DFT results

Within r²SCAN+rVV10 and r²SCAN, monoclinic Ag2 Ga2 S1 Te3 [C2] is found to have a largest longitudinal e of 0.20 C/m², a largest longitudinal d of 4.1 pC/N, a largest shear d of 11.7 pC/N, a largest longitudinal g of 39.5 mV m/N, a largest thickness coupling k2 of 0.5 % and a largest shear thickness coupling k2 of 1.2 %.
Within r2SCAN, Ca2MgSi2O7 [P-421m] is found to have a largest longitudinal e of 0.05 C/m², a largest longitudinal d of 1.5 pC/N, a largest shear d of 5.2 pC/N, a size of hydrostatic d of 0.0 pC/N, a largest longitudinal g of 15.9 mV m/N and a largest thickness coupling k2 of 0.0 %.
cubic ordered In0.75Al0.25As [P-43m] was studied in r²SCAN+rVV10 and r²SCAN, where its largest longitudinal e equals 0.05 C/m², its largest longitudinal d equals 0.6 pC/N, its largest shear d equals 1.1 pC/N, its size of hydrostatic d equals 0.0 pC/N, its largest longitudinal g equals 5.3 mV m/N and its largest thickness coupling k2 equals 0.0 %.
defect chalcopyrite ZnGa2S4 [I-4] was studied in r2SCAN, where its largest longitudinal e equals 0.15 C/m², its largest longitudinal d equals 1.6 pC/N, its largest shear d equals 3.5 pC/N, its size of hydrostatic d equals 0.0 pC/N, its largest longitudinal g equals 21.3 mV m/N and its largest thickness coupling k2 equals 0.2 %.
Within r²SCAN+rVV10 and r²SCAN, monoclinic P2 Pd1 S6 [C2] is found to have a largest longitudinal e of 0.27 C/m², a largest longitudinal d of 4.1 pC/N, a largest shear d of 8.1 pC/N, a size of hydrostatic d of 0.0 pC/N, a largest longitudinal g of 32.6 mV m/N and a largest thickness coupling k2 of 0.5 %.
cubic Be3 Cd4 O12 Se1 Si3 [P-43n] was studied in r2SCAN, where its largest longitudinal e equals 0.22 C/m², its largest longitudinal d equals 2.2 pC/N, its largest shear d equals 3.8 pC/N, its size of hydrostatic d equals 0.0 pC/N, its largest longitudinal g equals 32.3 mV m/N and its largest thickness coupling k2 equals 0.4 %.
cubic ordered In0.875Al0.125Sb [F-43m] was studied in r²SCAN+rVV10 and r²SCAN, where its largest longitudinal e equals 0.15 C/m², its largest longitudinal d equals 2.5 pC/N, its largest shear d equals 4.3 pC/N, its size of hydrostatic d equals 0.0 pC/N, its largest longitudinal g equals 17.0 mV m/N and its largest thickness coupling k2 equals 0.2 %.
LiNbO3-type LiUO3 was studied in r²SCAN+U and HSE06, where its largest longitudinal e equals 3.44 C/m² and its largest longitudinal g equals 35.6 mV m/N.